Formula	Symmetry	Case	Functional	Remark	Result
Ag3NSeO3	No. 161	N on the O site, Δμ from equilibrium with the host's decomposition products	r2SCAN with HSE06 band edges	-	ΔEf(q = +1) with the Fermi energy at the VBM 3.24 eV; ΔEf(q = 0) with the Fermi energy at the VBM 2.42 eV; ΔEf(q = -1) with the Fermi energy at the VBM 3.56 eV
Sr3Sc(BO3)3	No. 148	neutral Sc monovacancy, Wyckoff position 3b (0, 0, 0.5), in the Sc-rich limit	DFT (r2SCAN)	-	defect formation enthalpy ΔHf 13.6 eV
Cu6SnWS8	F-43m	Sn on W's site	r2SCAN with HSE06 band edges	further charges may be stable	number of unpaired electrons (q = -1) 1; number of unpaired electrons (q = -2) 0.00
CdBeS2	I-42d	interstitial S	hybrid DFT (HSE06)	-	ε(1+/2+) − Ev 0.37 eV; Ec − ε(1+/2+) 3.16 eV; ε(0/1+) − Ev 0.61 eV; donor ionization energy (0/1+) 2.91 eV; ε(2-/0) − Ev 3.20 eV; Ec − ε(2-/0) 0.32 eV